| formula | symmetry | system | method | remark | result | experiment |
|---|---|---|---|---|---|---|
| Al3N2P | Cmc2_1, orthorhombic | - | DFT (r2SCAN) | - | E_form -1.22 eV atom⁻¹ | - |
| AlRu6Nb2Ti3 | Pmm2, orthorhombic | neutral Nb vacancy (VNb) (site 1 of 2), calculated in a cell of 24 atoms | DFT (LDA) | doubtful: the average over energy may be far from the value at the Fermi level itself, and can even change the other way | DOS near EF (about ±0.4 eV) 0.422 states/eV per atom | - |
| TiWP2 | P-3m1 | (10-10) surface, 11.0 Å film | DFT (r2SCAN) | - | computed band gap Eg 0.00 eV | - |
| TiGeO4 | I4_1md, tetragonal | neutral Ti vacancy (VTi), 48-atom supercell, referenced to the pure elements | r2SCAN+D3(BJ) | - | energy of formation 16.57 eV | - |
| wurtzite MgTe | - | Mg-site Ti (TiMg), 1-in-24 replacement | r2SCANh | doubtful | computed widest band gap in the vicinity of the Fermi level 2.439 eV | undoped MgTe (β, wurtzite, P63mc): band gap = 3.49 eV (direct) |
| AlInSeS | Pnma, orthorhombic | - | r2SCAN+rVV10 | - | mass density 4.179 g/cc; mean nearest-neighbour distance 2.469 Å; cell length a 8.028 Å; b-axis length 3.749 Å; unit-cell parameter c 13.35 Å; mean nearest-neighbour distance of S 2.315 Å | - |
| Ta2ZrHfSe8 | C2/m, monoclinic | - | rVV10 | - | V/N 24.2 Å³ per atom | - |
| Mo2AsP | Pmc21 | - | MACE-MPA-0 (machine-learned potential) | - | VRH shear modulus G 113.4 GPa; Hill Young's modulus EH 287.4 GPa; highest Gamma-point phonon wavenumber of the calculated cell 340.7 cm^-1; alloy formation enthalpy from the Pnma parent compounds MoAs and MoP 34.23 meV/atom; Poisson's ratio νH in the Hill approximation 0.268; polycrystalline P-wave velocity 6.661 km s⁻¹ | - |
| ZnRh2Ta (100) | I4/mmm, tetragonal | 6.1 Å thick film | WC | - | DOS near EF (about ±0.2 eV) 1.002 states/eV per atom | - |
| Y2AgGe2 | P4/mbm | neutral N interstitial, 30-atom cell, from the pure elements | DFT (LDA) | doubtful: it includes the strain energy of another functional's geometry | energy of formation -1.91 eV | - |
| SnZnCSe | I2_12_12_1, orthorhombic | - | TPSS | doubtful: it includes the strain energy of another functional's geometry | E_form 0.22 eV atom⁻¹ | - |
| CuBSSe | I2_12_12_1, orthorhombic | - | HISS | - | computed widest band gap in the vicinity of the Fermi level 2.980 eV; computed energy of the lowest unoccupied state relative to the highest occupied state 2.980 eV | - |